HSE06@PBE predicts that In2GaAlN4 [Pm] has a calculated energy band gap of 1.84 eV.

PBEsol predicts that F substituting for N (next to 4 Hf, 1 Nb and 1 Zr) in Hf2ZrNbN4 [Cmmm] (1 in 16) has a lattice parameter a of 6.348 Å, a b-axis lattice constant of 9.009 Å, a cell length c of 3.186 Å, an average distance from the impurity site to the 6 nearest atoms of 2.414 Å and a change in cell volume per atom of 1.129 %.

PET-OMAD-S (machine-learned potential) gives AlTlSe₂ [I4/mcm] a volume per atom of 25.3 A^3/atom.

rev-vdW-DF2 gives ordered Sn₀.₄Si₀.₁Ge₀.₅ [R3m] a C33 of 91.44 GPa, a C44 of 25.28 GPa, a Poisson's ratio (Voigt–Reuss–Hill average) of 0.250 and a theoretical Vickers hardness (H_v, empirical model) of 4.059 GPa.